rhombohedral InAsTe2 (R3m) / r²SCAN+rVV10 / elongation of the equilibrium crystal shape: 1.08 / particle flatness (Wulff model): 1 / Wulff area fraction of the main facet family: 34 % / weighted surface energy of the Wulff shape: 0.33 J m⁻² / 5 nm particle formation energy: 0.018 eV atom⁻¹ / degree of sphericity of the equilibrium crystal habit: 0.96
cubic In17Sn12 (I-43m) / DFT-r2SCAN / mass per unit volume: 7.01 g/cm3 / energy of cohesion: 2.64 eV atom⁻¹ / total density of states (TDOS) at E_F: 0.47 per eV per atom
P2-NaCoO2 (P63/mmc) / DFT-HSE06 / computed direct gap E_g^dir: 4.16 eV
tetragonal MgZnSi2P4 (I-4) / HSE06 with spin-orbit coupling where it matters, averaged at 300 K, over all directions / average effective mass of holes with the HSE06 hybrid functional: 0.52 m_0
ilmenite-type TlSbO3 / vdW-DF-cx / enthalpy of formation: -1.29 eV atom⁻¹
triclinic Bi7TiV8O32 (P1) / DFT-r2SCAN / B_0: 71 GPa
monoclinic Zn2SnSiN4 (Pc) / a search for surface states (r²SCAN+rVV10) (remark: may differ on a face or cut of like energy) / computed total in-gap energy width of surface states: 0.73 eV / computed energy by which filled surface states extend into the bandgap: 0.32 eV / computed energy depth to which empty surface states extend into the bandgap: 0.41 eV
triclinic La3VSi6O18 (P1) / DFT-r2SCAN / enthalpy of formation: -3.18 eV atom⁻¹
orthorhombic MgZn4S5 (110) surface (Cmc21) / DFT-r2SCAN / surface energy per unit area: 0.50 J m⁻²
monoclinic Sc16Co24Ir7As (C2/m) / DFT-r2SCAN / net magnetization: 0.00 μB/atom
orthorhombic Zr3BeP2 (Pnma) / r²SCAN+rVV10 / enthalpy of formation: -1.21 eV atom⁻¹
trigonal CrBe4Al (P-3m1) / DFT-r2SCAN / maximum local magnetic moment: 2.39 Bohr magnetons / magnetization: 0.00 T / unsigned degree of spin polarisation at E_F: 0.00 % / min(E_non-FM) − E_FM: -173 meV per magnetic atom
trigonal Li2ZnSe2 (P3m1) / r²SCAN+rVV10 / enthalpy of formation: -1.15 eV atom⁻¹
Hf4NiRh (F-43m), (210) surface, no spin / DFT-r2SCAN / surface energy per unit area: 2.17 J m⁻²
hexagonal Ti3Se4 (P63/m) / DFT-PBEsol / mass per unit volume: 5.25 g/cm3 / energy relative to the most stable decomposition products: -36 meV/atom / total density of states (TDOS) at E_F: 0.29 per eV per atom
orthorhombic Y2InN (Cmcm) / DFT-r2SCAN / enthalpy of formation: -1.22 eV atom⁻¹